Y2Co14B (P42/mnm): theory against experiment

Net moment: measured: 1.08 μB (saturation moment per atom, 295 K) | calculated: r²SCAN 1.274 μB/atom